Simulation summary

crystal	symmetry	case	method	remark	result
isolated neutral Mn–Y atom pair	-	lowest-energy state found, separate α and β spatial orbitals	scalar-relativistic r2SCAN	-	difference between the numbers of majority- and minority-spin electrons at 0.8 Å 0.00; difference between the numbers of majority- and minority-spin electrons at 0.9 Å 0.00; difference between the numbers of majority- and minority-spin electrons at 1 Å 0.00; difference between the numbers of majority- and minority-spin electrons at 1.1 Å 0.00; difference between the numbers of majority- and minority-spin electrons at 1.2 Å 0.00; difference between the numbers of majority- and minority-spin electrons at 1.3 Å 0.00
CoSi	P2$_1$3	freestanding 0.44 nm (100) film, 8-atomic-layer slab, Co/Si termination on both sides, each cut 0.87 Å above the adjacent Co/Si layer	RPBE on rescaled r2SCAN geometries	the relaxation wasn't fully converged; functionals differ widely on its moments; a lower magnetic state may have been missed	maximum magnetic moment per atomic site 0.00 μ_B